| compound | theory | remark | forward barrier from the local minimum just before the transition state [eV] | reverse barrier from the local minimum just after the transition state [eV] |
|---|---|---|---|---|
| the reaction CNH* → NH* + C* on Ru(10-11) | non-spin-polarized r2SCAN+rVV10//rev-vdW-DF2 | the same calculation in rev-vdW-DF2 missed its lab check; these minima needn't be the lowest | 0.637 | 1.016 |
| the reaction CH2CCHC(CH2)OH* → CH2CCHC(CH2)O* + H* on Mo(111) | non-spin-polarized r2SCAN+rVV10//rev-vdW-DF2 in VASP | the same calculation in rev-vdW-DF2 missed its lab check; these minima needn't be the lowest | 0.169 | 1.361 |